Computed values

Ge2O6Sn (C2) (ε_biax = -2.4% in the (001) plane) was studied in r2SCAN meta-GGA, where its cell volume per atom equals 14.2 Å3/atom.
Within MACE-MPA-0 (machine-learned potential), PtNiGeSi (Pm) is found to have a cell volume per atom of 14.5 Å3/atom.
AlBGaN3 (P3m1) was studied in HSE06 hybrid DFT, where its calculated minimum direct energy gap equals 4.563 eV.
Within optB86b-vdW, VPt3Se8 (P-3m1) (+1% uniaxial strain along [1-100]) is found to have a calculated band gap of 0.00 eV.